Calculated properties

Calculations on LiFe₃Te₄ (P4̄3m) with r2SCAN yield a shear modulus of 12 GPa and a Young's modulus of 32 GPa.